First-principles data

aqueous equilibrium [FeCl4]⁻ + Cl⁻ + H2O ⇌ [FeCl5(H2O)]²⁻
functional: ωB97M-V/SMD//B3LYP-D4 with 12 explicit outer waters
remark: this method missed its lab check; the method's mean absolute error on like measurements is 1.8 log units
log stability constant (log₁₀ K) at 25 °C: -1.9
standard Gibbs free energy of reaction at 25 °C: 10.8 kJ mol⁻¹

La_Zr–V_O pair at the 180° (010) DW in polar o-phase ZrO2 (Pca2_1), tetragonal mode preserved across the wall, polar layers in registry, charge state +1, defect pair at (0, 0, 0) and (0.25, -0.25, 0.25) in the nonpolar parent cell, 3-fold coordinated O site, one pair per 54 Å² of wall, wall motion with O remaining inside its cation tetrahedron
functional: PBEsol on r2SCAN+rVV10 geometries
remark: not checked against measurements
energy barrier for moving the defect-free domain wall over the same wall area: 0.098 eV

3C-SiC in F-43m, copper at an interstitial site (Cu_i), +1 charge state, excluding phonon scattering by free carriers
functional: r2SCAN + T-matrix and Boltzmann transport
remark: this method missed its lab check on dopants that give free carriers; the defect's scattering is probably a little low; may not be converged in the phonon mesh
lattice thermal conductivity at 300 K for a defect concentration of 1 × 10¹⁷ cm⁻³: 502 W/(m K)
κph (T = 300 K, n_def = 1 × 10¹⁸ cm⁻³): 480 W/(m K)
phononic thermal conductivity at 300 K with 1 × 10¹⁹ defects per cubic centimetre: 395 W/(m K)
κL at 300 K with 1 × 10²⁰ defects/cm³: 226 W/(m K)

Cu(100) + 3.9 Br/nm² (adsorbed on the bare surface), removal of one surface atom as Cu(g), surface unit cell of 1.01 nm²
functional: rev-vdW-DF2//r2SCAN+rVV10
remark: not checked against measurements; an upper bound
energy required for removal at the least strongly held site found, any ligands being taken from the surface: 3.94 eV

aluminum nitride (AlN), silicon dopant on an aluminum site (SiAl), charge 0, spin 1/2, about Cs symmetry, nucleus: Al with 4 N at 1.87 to 1.90 Å, 3.13 Å from the atom with the most spin, mean of 2 alike
functional: PBEsol on HSE06 geometries
remark: this charge is never the stable one
quadrupole coupling constant CQ(²⁷Al): -2.57 MHz
atomic spin population (Voronoi partitioning): 0.013 electrons

clean (110) facet of Mo, reaction [CH3S]* + MoO2Cl2 → Cl* + [CH3S]MoO2Cl at a full inhibitor layer of methanethiol (bound by MeSH → CH3S* + ½ H2; 7.8 per nm²), 1.54 nm² surface unit cell
functional: r2SCAN+rVV10
remark: not checked against measurements
reaction energy before product desorption, relative to the separated reactants: -0.72 eV
E(separated products) − E(separated reactants): 0.35 eV

Co(0001) with adsorbed CH3CH2CH3
functional: optB88-vdW//rev-vdW-DF2
remark: the same calculation in rev-vdW-DF2 missed its lab check on binding energies
G_ads (harmonic), 10 Pa, 200 °C: 0.64 eV
G_ads (harmonic), 10 Pa, 300 °C: 0.85 eV
G_ads (harmonic), 10 Pa, 400 °C: 1.07 eV

monoclinic Ga2O3, iron interstitial migration, path: the lowest for long-range travel along one line, charge +2
functional: hybrid DFT (HSE06)
remark: not checked against measurements
activation energy for migration: 0.16 eV